First-principles data

compound; symmetry; experiment; functional; remark; result
tetragonal Ag₄CuI₅; I4̄, tetragonal; -; r2SCAN+rVV10; -; calculated least direct gap 1.52 eV
CuAu-ordered Ga2SbAs; P-4m2; GaAs0.5Sb0.5 (alloy, F-43m): band gap = 0.81 eV; HSE; -; calculated least direct gap 0.66 eV
tetragonal Hf₂GeO₆; P4₂/mnm, tetragonal; -; HSE; -; "calculated least direct gap 4.32 eV; calculated band gap with spin-orbit coupling 4.33 eV; density 8.48 g/cm³; energy above competing phases 92 meV/atom"
trigonal LaCuZnP₂; P3m1, trigonal; -; HSE; -; calculated least direct gap 1.34 eV
orthorhombic Ca₂AgCuO₄; Cmce, orthorhombic; -; HSE; -; "calculated least direct gap 1.01 eV; calculated band gap with spin-orbit coupling 0.91 eV"
orthorhombic LaBiTeO₆; P2₁2₁2₁, orthorhombic; -; HSE; -; calculated least direct gap 4.66 eV
HgCl2; P42/mnm; HgCl2 (Pnma): band gap = 4.4 eV; HSE; -; calculated least direct gap 4.03 eV
VSiO4; Cmcm; -; HSE; -; calculated least direct gap 3.59 eV
Tm2ZrO5; C2/m; -; r2SCAN0; 4f levels left out; calculated least direct gap 6.88 eV
orthorhombic IrPTe; Pca2₁, orthorhombic; -; HSE; -; calculated least direct gap 2.08 eV
rhombohedral InGaO₃; R3c, rhombohedral; InGaO3 (β-Ga2O3 type, C2/m): band gap = 3.3 eV (approximate); HSE; -; "calculated least direct gap 3.48 eV; calculated band gap with spin-orbit coupling 3.41 eV"
CsRbAgIn3Te6; C2/c; -; HSE; -; calculated least direct gap 1.86 eV